Simulation summary

fluorite-type CoSi2 (Fm-3m), +2% biaxial strain in the (001) plane, other dimensions held by SevenNet-l3i5 (machine-learned potential) => frequency of the lowest Γ-point optical mode (negative values denote imaginary frequencies) 245.6 1/cm
HfSSe (C2/m), +1.5% shear strain between [010] and [001] by PBE+D3(BJ) => frequency of the lowest Γ-point optical mode (negative values denote imaginary frequencies) 54.97 1/cm
V₃TaO₈ (Cmmm) by SevenNet-l3i5 (machine-learned potential) => frequency of the lowest Γ-point optical mode (negative values denote imaginary frequencies) 53.32 1/cm
Cd₄PbSe₅ (C2/m) by SevenNet-l3i5 (machine-learned potential) => frequency of the lowest Γ-point optical mode (negative values denote imaginary frequencies) 35.77 1/cm
In2GaSb3 (Cm) by MACE-MPA-0 (machine-learned potential) => frequency of the lowest Γ-point optical mode (negative values denote imaginary frequencies) 37.63 1/cm
double perovskite Ba2MgWO6 (Fm-3m), -4.5% uniaxial strain along [001], other dimensions held by MACE-MPA-0 (machine-learned potential) => frequency of the lowest Γ-point optical mode (negative values denote imaginary frequencies) 112.1 1/cm
Al2NP (P3m1) by DFT (PBE) => frequency of the lowest Γ-point optical mode (negative values denote imaginary frequencies) 81.90 1/cm
Ce3ZrO8 (C2/m), at 10 GPa by SevenNet-l3i5 (machine-learned potential) => frequency of the lowest Γ-point optical mode (negative values denote imaginary frequencies) 94.48 1/cm
MoWN₂ (P3m1) by MACE-MPA-0 (machine-learned potential) => frequency of the lowest Γ-point optical mode (negative values denote imaginary frequencies) 82.78 1/cm
HfSi₂C₂Sn (P3m1) by PET-MAD-S 1.6 (machine-learned potential) => frequency of the lowest Γ-point optical mode (negative values denote imaginary frequencies) 17.95 1/cm
2H-silver by DFT (LDA) => frequency of the lowest Γ-point optical mode (negative values denote imaginary frequencies) 74.57 1/cm
WNbS₄ (Cm) by GFN1-xTB (tight binding) => frequency of the lowest Γ-point optical mode (negative values denote imaginary frequencies) 109.9 1/cm
In₃AgAs₂Se₂ (P4̄m2) by DFT (PBEsol) => frequency of the lowest Γ-point optical mode (negative values denote imaginary frequencies) 29.70 1/cm
hcp Al (P63/mmc) by DFT (PBEsol) => frequency of the lowest Γ-point optical mode (negative values denote imaginary frequencies) 142.2 1/cm
SnTiO₄ (Pnc2), uniaxial [010] strain of -0.8% by DFT (PBE) => frequency of the lowest Γ-point optical mode (negative values denote imaginary frequencies) 144.3 1/cm, average high-frequency dielectric constant 5.580, long-wavelength index of refraction (isotropic average) 2.362
NaKI₂ (R3̄m), +1.5% biaxial strain parallel to (0001) by PET-MAD-S 1.6 (machine-learned potential) => frequency of the lowest Γ-point optical mode (negative values denote imaginary frequencies) 52.94 1/cm
cadmium iodide, 2D sheet by PET-OMat-S (machine-learned potential) => frequency of the lowest Γ-point optical mode (negative values denote imaginary frequencies) 45.61 1/cm
InMg₁₄Sb (P6̄m2) by MACE-MPA-0 (machine-learned potential) => frequency of the lowest Γ-point optical mode (negative values denote imaginary frequencies) 50.44 1/cm
CsHg4As3 (P4/mmm) by PET-MAD-S 1.6 (machine-learned potential) => frequency of the lowest Γ-point optical mode (negative values denote imaginary frequencies) -34.12 1/cm
trigonal tellurium, -0.8% biaxial strain parallel to (0001) by rev-vdW-DF2 => frequency of the lowest Γ-point optical mode (negative values denote imaginary frequencies) 80.15 1/cm
Os₂LiNa₂O₆ (R3̄) by MACE-MPA-0 (machine-learned potential) (remark: doubtful: it relaxed to a cell whose proportions differ from the given one's by over 8%) => frequency of the lowest Γ-point optical mode (negative values denote imaginary frequencies) -44.09 1/cm
Ga2Se2Te, sheet by CHGNet 0.3.0 (machine-learned potential) => frequency of the lowest Γ-point optical mode (negative values denote imaginary frequencies) -53.18 1/cm
LiSrGaP2 (I-4m2), +2% uniaxial strain along [110], other dimensions held by SevenNet-l3i5 (machine-learned potential) => frequency of the lowest Γ-point optical mode (negative values denote imaginary frequencies) 28.36 1/cm
B2 iron monoaluminide, ε_biax = +1.6% in the (001) plane, all other strains zero by DFT (PBE) => frequency of the lowest Γ-point optical mode (negative values denote imaginary frequencies) 325.7 1/cm
Co₄NbTa (F4̄3m) by MACE-MPA-0 (machine-learned potential) => frequency of the lowest Γ-point optical mode (negative values denote imaginary frequencies) 72.10 1/cm
tin disulfide (Fd3̄m), uniaxial [110] strain of -1% by DFT (PBEsol) => frequency of the lowest Γ-point optical mode (negative values denote imaginary frequencies) 56.43 1/cm
lonsdaleite (C) (P63/mmc) by rev-vdW-DF2 => frequency of the lowest Γ-point optical mode (negative values denote imaginary frequencies) 523.4 1/cm
Ga2AlP2Sb (Imm2), on the lattice of Ga2AlAs2Sb by DFT (PBEsol) => frequency of the lowest Γ-point optical mode (negative values denote imaginary frequencies) 72.37 1/cm
PdCo₂Si₆ (P3̄m1) by PET-OMat-S (machine-learned potential) => frequency of the lowest Γ-point optical mode (negative values denote imaginary frequencies) 75.07 1/cm
GaIn₅P₆ (P31m) by PET-OMat-S (machine-learned potential) => frequency of the lowest Γ-point optical mode (negative values denote imaginary frequencies) 55.26 1/cm
YSi2 (P6/mmm), +3% biaxial strain in the (0001) plane by DFT (PBE) => frequency of the lowest Γ-point optical mode (negative values denote imaginary frequencies) 150.3 1/cm
Sb2Te3 (R-3m), +2% biaxial strain in the (0001) plane by PBE+D3(BJ) => frequency of the lowest Γ-point optical mode (negative values denote imaginary frequencies) 52.01 1/cm